Simulation summary

We ran r2SCAN meta-GGA on substitutional S on Co sites at the Σ11 (113)[1-10] STGB in fluorite CoSi₂ (with 1.07 solute atoms per square nanometre) (remark: not checked against measurements) and found that its segregation energy from the same sort of site in bulk CoSi2 (negative if bound) (most stable site) is -0.87 eV.